MnFe6In4SnO18 in P312 by r2SCAN+U => net magnetization μ₀M with unconstrained spin directions 0.13 T, net moment per magnetic atom from an unconstrained noncollinear calculation 0.56 Bohr magnetons
Cs2SrFe12O20 in Fm-3 by r2SCAN+U => net magnetization μ₀M with unconstrained spin directions 0.00 T, net moment per magnetic atom from an unconstrained noncollinear calculation 0.00 Bohr magnetons